Simulation summary

crystal & system & functional & remark & result \\
\hline
bare TiN(100) surface & ordered monolayer of the phosphonic acid C2H7O3P (R-PO(OH)2 → RPO3H* + ½ H2, R = ethyl), packing density 4.48 molecules/nm², 2 per supercell & r²SCAN+rVV10 on rev-vdW-DF2 geometries & not checked against measurements & ΔE$_{rxn}$ per molecule (vs uncoated surface + gas, negative if favourable) -3.51 eV; work function of the bare surface 2.78 eV \\
Si–O bond scission in aqueous Si(OH)F$_{2}$-OSiH$_{3}$, a molecular model of SiO$_{2}$, by H2O with the aid of H$_{3}$PO$_{4}$ & explicit solvation by 3 further H2O, 1 mol dm⁻³ etchant, by an associative mechanism & ωB97M-V/SMD//B3LYP-D4 & this method missed its lab check & free energy of the Si–O bond-breaking transition state TS4 relative to the isolated reactants at 25 °C 59.5 kJ mol⁻¹; Gibbs energy ΔG of the post-reactive complex relative to the reactants at infinite separation (25 °C) 39.8 kJ mol⁻¹ \\